Crystal	Space group	Case	Method	Remark	Result	measured
sodium mercury oxide Na₂HgO₂	I4/mmm, #139	(1 1 0) facet, 9.8 Å slab	r²SCAN	doubtful: it includes the strain energy of another functional's geometry	surface energy 0.34 J/m2	-
YRu2Si2	I4/mmm	Hf substituting for Y, 1 in 5	r²SCAN	-	density of states within about 0.4 eV of the Fermi level 0.443 states/eV per atom	-
Co₆ZrSi₅Ge	P6mm, #183	-	WC	-	volume 12.0 Å³/atom	-
tantalum silicide Ta₂Si	I4/mcm, #140	-	r²SCAN	-	lattice constant a 6.175 Å; lattice constant c 5.048 Å	a = 6.157, c = 5.04 Å (CuAl2 type)
ordered Si₀.₅Sn₀.₅	Pmma, #51	(0 0 1) facet, d_slab = 12.1 Å, hydrogen termination	GGA-PBE	-	ionization energy 4.28 eV	-
ordered MgSn₀.₅Ge₀.₅O₃	R3, #146	substitutional Al impurity at the Sn site, substitution level 1/4	AM05	-	net spin moment of the cell 0.999 μB; largest spin moment on one atom 0.111 μB	-
KHg2	Imma	Na substituting for K, 1 in 8	r²SCAN	-	lattice constant a 5.196 Å; lattice constant b 7.895 Å; lattice constant c 8.991 Å; mean distance from the doped site to its 16 nearest neighbours 3.750 Å; change in volume per atom -2.458 %	-
BeGeAsP	I2₁2₁2₁, #24	-	GGA-PBEsol	-	density 4.205 g/cm³; mean distance to the nearest neighbour 2.234 Å; lattice constant a 5.273 Å; lattice constant b 5.289 Å; lattice constant c 10.62 Å; mean distance from Be to its 4 nearest neighbours 2.204 Å	-